Computed values

* 4H-SiC (P63mc) with Al on 0.781% of the C sites (3.8×10²⁰ cm⁻³), periodic array of neutral dopants, site beside 4 Si (quasi-cubic), at the undoped r2SCAN lattice, site symmetry 3m, no spin-orbit coupling: r2SCAN (remark: not checked against measurements; another form is close in energy, and other methods may prefer it) calculated dopant-induced band-gap change ΔEg between host-derived band edges 0.059 eV
* HfO2 [P42/nmc], Cd on Hf's site: r2SCAN with HSE06 band edges (remark: the host's gap may be too narrow; the carriers probably lie mostly on the host's atoms) (0/-2) charge transition level above the VBM 1.42 eV, (0/-2) charge transition level below the CBM 4.94 eV
* wurtzite aluminum nitride, Ta replacing Al, charge state +1, 1 unpaired electron: HSE06 (partly with r2SCAN force constants) + T-matrix (remark: not checked against measurements; the defect's scattering is probably a little low; a charged defect's resonance can depend on the cell's size; leaves out scattering by the defect's spin or reorientation; from a small supercell, whose images affect the defect strongly; the force constants are rough) minimum resonant phonon-scattering frequency, sharp or broad, from the phase shifts δ(ω) 2.4 THz
* adsorbate-free Ge(001)-(2×1), reaction GeH3CH3(g) → GeH2CH3* + H* (dissociative adsorption) at the two atoms of one dimer (bare Ge and bare Ge), 2.56 nm² supercell: HSE06-D3(BJ)//r2SCAN+rVV10 (remark: not checked against measurements) adsorption energy before reaction (negative if bound) -0.67 eV, reaction energy relative to the separated reactants -1.83 eV
* wurtzite Al₀.₇₅Sc₀.₂₅N with substitutional Be (2.08% of cations) and substitutional O (2.08% of anions), σ = 0, Al₃₅Sc₁₂BeN₄₇O SQS (one configuration), homogeneous P reversal, wurtzite → h-BN-like → inverted wurtzite: LDA (remark: the same calculation in r2SCAN+rVV10 missed its lab check; real films switch at far lower fields) intrinsic coercive field from the maximum slope of the switching path, forward 13.1 MV/cm, intrinsic Ec from the steepest slope of the path (backward) 12.6 MV/cm
* 2H-MoTe2 [P63/mmc], interstitial Ti: r2SCAN+rVV10 with HSE06 band edges (remark: a lower state may be missing; a charge may not be stable) lowest thermodynamically stable charge state -2 e
* 3.12 cat.% Ca-doped tetragonal Hf₀.₅Zr₀.₅O₂ (P42/nmc) with 1.56% compensating plus 1.56% uncompensated vacancies on the O sites, σ = 0, single SQS configuration, Zr₁₆Hf₁₅CaO₆₂: r2SCAN+rVV10 mean Z* of Ca 2.53 e, mean Z* of Hf 5.31 e, mean Z* of Zr 5.26 e, mean Z* of O -2.68 e
* V_O in amorphous Al-Sn-Zn-O (Al:Sn:Zn = 1:2:4 at. ratio), site-averaged, Fermi level at the conduction band minimum (n-type limit), ½O₂ reference: HISS (remark: a learned potential made the glass; not checked against measurements) formation energy in charge state +2 4.85 eV, formation energy in charge state 0 3.64 eV
* p(2×2)-O/Ir(111) (0.25 ML, fcc hollow), Cl atom (bonded to Ir of the surface) of reacted GaCl3 (split into Cl2Ga (on Ir) and Cl (on Ir)), surface coverage 0.98 nm⁻²: r2SCAN on r2SCAN+rVV10 geometries (remark: other products may be lower) ground-state Bader charge of Cl -0.39 e, final-state partial charge on Cl from Bader analysis, including the charge of the core hole 0.06 e, increase in the adsorbate's Bader electron population with the core hole (an overestimate of the charge transfer) 0.62
* MoCl5 adsorbed on a free monolayer of MoS2, with one top S in 16 missing, coverage 0.72 per nm², intact: r2SCAN+rVV10 (remark: the gap nearly closes, so it's sensitive to the cell and method; at best metastable, as a reacted form is lower in r2SCAN+rVV10) adsorbate net charge from Bader analysis -0.07 e, vacuum-level change caused by the adsorbate 0.10 eV, adsorbate spin magnetic moment from Hirshfeld partitioning (absolute value) 1.01 μ_B
* amorphous SiO₂ with 4.1 OH/nm², band of the torsion of OH bonded to Si (one mode per cell) at the reacting site before the step O-H* + O-MoOCl3* → (O)2MoOCl2* + HCl (earlier: MoOCl4 binds at O-H and loses Cl as HCl), 1.5 nm² surface cell: rev-vdW-DF2 (remark: not checked against measurements; one small patch, and a learned potential made the glass; less sure, as it couples to atoms that were held) integrated IR absorption intensity per cell, polarised along the surface normal 12 km/mol
* beta-gallium(III) oxide, Li replacing Ga paired with Zn replacing Ga, charge 0, spin 1/2, on the Ga site with 4 O at a mean 1.84 Å and the Ga site with 4 O at a mean 1.84 Å, about C1 symmetry, nucleus: Ga with 4 O at 1.83 to 1.86 Å, 3.2 Å from the atom with the most spin: PBEsol on HSE06 geometries ⁶⁹Ga nuclear quadrupole coupling eQV_zz/h -14.6 MHz, spin-up minus spin-down electron count in the atom's Voronoi cell -0.001 electrons
* borosilicate glass with four B to 15 Si (modelled as Si30B8O72), one H2O molecule, at one cell's bottleneck, in a ring of 6 Si, 4 B and 10 O atoms, centred 1.55 Å from the nearest atom of the undisturbed glass, closest contact H to O 1.86 Å: PBE0-D3(BJ) on r2SCAN+rVV10 geometries (remark: not checked against measurements; the glass is a bond-switching model; a lower path may be missing) activation energy of permeability (peak of the lowest-barrier path across the glass, gas-phase reference) 0.25 eV, Ea for diffusion (highest transition state on the easiest route through the glass vs. the most stable site) 1.01 eV
* NbAl₃ (niobium trialuminide) [I4/mmm], D0₂₂, [001] uniaxial-stress tension (transverse and shear stresses zero): PBEsol (remark: not checked against measurements; in r2SCAN an instability sets in before the peak) engineering strain corresponding to the ideal tensile strength 25 %
* Si-terminated PtSi(011) with one Pt atom 1.0 Å below the surface replaced by Sc, lattice parameters b < a < c, Sc moves off the lattice site on relaxation: rev-vdW-DF2 height h of Sc above the top atoms of the bare surface -0.17 Å, off-center displacement of Sc 0.85 Å, nearest-neighbor Sc–Si distance 2.60 Å, nearest-neighbor Sc–Pt distance 2.80 Å, net charge on scandium (Bader partitioning) 1.45 e, maximum host-atom displacement Δr_max 0.29 Å
* aqueous cleavage of the B-N bond of B(NH₂)(OH)-NHB(NH₂)₂ (a cluster model of boron nitride) by water, model with 3 extra explicit waters, reacting associatively in pure water: ωB97M-V/SMD//B3LYP-D4 (remark: this method missed its lab check; in ωB97M-V/SMD it lies below a neighboring minimum, so is no barrier from that side) free energy of the B–O bond-forming transition state TS1 relative to the isolated reactants at 25 °C 77.3 kJ mol⁻¹, Gibbs free energy of TS3 (H transfer) relative to the separated reactants at 25 °C 33.2 kJ mol⁻¹
* amorphous oxide with a metal composition of In:Ga:Zn = 3:1:1, In atom (neighbours O at 2.09, 2.26, 2.27, 2.29, 2.31 and 2.34 Å; nearest metal Ga at 3.08 Å; 3.84 Å from the defect) at an O vacancy (charge +2; the missing O was bonded to 2 In and 1 Ga; nearest metals Ga at 1.8 Å, In at 2.0 Å, In at 2.5 Å, In at 3.4 Å and Zn at 3.5 Å): r2SCAN (remark: not checked against measurements; a learned potential made the glass; includes a lasting rearrangement of the glass; without the cell's charged background, about 0.2 eV higher per unit of positive charge; with the core hole its sign may differ) In 1s binding energy shift in the initial-state approximation, relative to the In mean in the pristine film 0.92 eV, defect-induced initial-state shift in the In 1s binding energy of the same atom 0.47 eV
* amorphous oxide of In and Ga in the atomic ratio 2:1, Ga atom (neighbours O at 1.86, 1.88, 2.00 and 2.01 Å; H at 1.90 Å; nearest metal In at 3.17 Å; 1.9 Å from the defect) at an O vacancy holding one H (charge +1; as H on metal; the missing O was bonded to 2 In and 1 Ga; nearest metals Ga at 2.0 Å, In at 2.1 Å, In at 2.2 Å, In at 3.4 Å and In at 3.6 Å): r2SCAN (remark: not checked against measurements; a learned potential made the glass; includes a lasting rearrangement of the glass; without the cell's charged background, about 0.2 eV higher per unit of positive charge; with the core hole its sign may differ) Ga 1s binding energy shift in the initial-state approximation, relative to the Ga mean in the pristine film 0.63 eV, defect-induced initial-state shift in the Ga 1s binding energy of the same atom 0.49 eV
* a single Pt adatom on Mg(0001): r2SCAN+rVV10 (remark: this method missed its lab check on metal adatoms; the adatom is metastable, as it's lower once it enters or rearranges the surface) adsorption energy referenced to the isolated gas-phase atom (negative if bound) -5.821 eV
* the reaction CHNH2* → CNH2* + H* on Al-terminated Ni2Al3(10-11): r2SCAN+rVV10//rev-vdW-DF2 (remark: the same calculation in rev-vdW-DF2 missed its lab check) activation energy from the adsorbed reactant 1.43 eV
* CaO (quicklime) [Fm3̄m], under [110] uniaxial tensile stress: PBEsol σ_true (tension, ε = 15%) 19.9 GPa
* freestanding Hf₀.₅Zr₀.₅O₂ membrane with (101) faces and 3 cation layers, derived from the monoclinic P21/c polymorph, alternating Hf/Zr atomic layers, clean surfaces: LDA on r2SCAN+rVV10 geometries (remark: not checked against measurements; the film left that phase as it relaxed, and what it became depends on the search) magnitude of the vacuum potential step across the slab 0.09 eV
* SiH₃Cl* dissociation into SiH₂Cl* and H* on the Si-terminated (112) surface of tetragonal MoSi₂ with 19.4 preadsorbed Mo atoms per nm², supercell area of 1.24 nm²: rev-vdW-DF2 (remark: this method missed its lab check on clean surfaces' barriers; an adsorbed state may be short-lived; it may split as it lands; the path may rise further; only an estimate, as no saddle converged) activation energy from the adsorbed reactant 0.24 eV
* cubic gallium arsenide, O replacing As paired with Zn replacing Ga, charge 0, atom: As with 1 Zn at 2.38 Å and 3 Ga at 2.43 to 2.45 Å, 2.4 Å from the defect: HSE06 ΔSCF on r2SCAN geometries (remark: such values missed their lab check; one k-point can split like atoms by about 0.3 eV) As 3d core-level shift relative to the perfect crystal -0.23 eV
* single Nb atom adsorbed on monolayer 1T-ZrS₂: HSE06//r2SCAN+rVV10 (remark: the same calculation in r2SCAN+rVV10 missed its lab check on barriers; the program warned about an electronic state; may depend on the cell and k-mesh) Ea for hopping along the fast-diffusion direction 1.446 eV
* the reaction BCl2* → BCl* + Cl* on Rh(100): optB88-vdW//rev-vdW-DF2 (remark: the same calculation in rev-vdW-DF2 missed its lab check; no saddle was found on the path) activation energy along the proposed path, from the adsorbed reactant 0.21 eV
* diamond (carbon), substitutional Ge dopant paired with a substitutional Mg dopant, charge +1, spin 1/2, about Cs symmetry, nucleus: Ge with 4 C at 1.85 to 2.35 Å and 1 Mg at 2.25 Å, part of the defect, 2.45 Å from the atom with the most spin: PBEsol on HSE06 geometries germanium-73 quadrupole coupling constant (QCC) -57.5 MHz, spin-up minus spin-down electron count in the atom's Voronoi cell 0.007 electrons
* one N atom on suspended monolayer hexagonal BN with a hexavacancy of one ring, at the landing position: rev-vdW-DF2 on r2SCAN+rVV10 geometries total magnetic moment 1 μ_B
* Si vacancy near the Si₃N₄/Si(001) interface, 2.5 Å on the Si side of interface 1, site bonded to 4 Si atoms: HSE06 (remark: one site in one model; includes a wider rearrangement of the stack; the carrier is trapped on other atoms nearby; its rebonding leaves an atom further out short of a bond; not converged with the cell's size; this method missed its lab check) Fermi energy relative to the Si VBM at which charge states +1 and 0 are equally stable 0.43 eV, trap depth below the Si conduction band, +1/0 transition 0.70 eV, trap energy ET − EV for the +1/0 transition, with respect to the a-Si₃N₄ valence band 1.95 eV, EC − Et (+1/0, a-Si₃N₄) 2.49 eV, Fermi energy relative to the Si VBM at which charge states 0 and -1 are equally stable 0.65 eV, trap depth below the Si conduction band, 0/-1 transition 0.48 eV
* regular Si-Si bond near the SiO₂/strained-Si₀.₇₅Ge₀.₂₅(001) interface (lattice-matched in plane to Si), 1.6 Å into the Si0.75Ge0.25 from interface 1, total charge 0, reaction: Si-Si + H2S → Si-SH + H-Si: r2SCAN+rVV10 (remark: one path at one site in one model; an end point may not be fully relaxed; the products have a lower arrangement; not checked against measurements) final-state energy relative to the isolated neutral site and gas-phase H₂S 1.47 eV
* gaseous Nb(NMe2)2, name: bis(dimethylamido)niobium: CCSD(T)//ωB97X-D3(BJ) (remark: not checked against measurements; spin-contaminated) E(neutral) − E(anion) with both at the neutral equilibrium geometry 0.31 eV, electron affinity E(optimized neutral) − E(optimized anion) 0.38 eV, E(neutral) − E(anion) at the anion's equilibrium geometry 0.40 eV
* pre-reaction complex of the gas-phase ligand exchange SiH(OCH₃)₃ + BH₃ → SiH₂(OCH₃)₂ + BH₂OCH₃, S = 0: PBE0-D3(BJ)//ωB97X-D3(BJ) (remark: not checked against measurements) ΔH_298 with respect to the isolated reactants -80.5 kJ mol⁻¹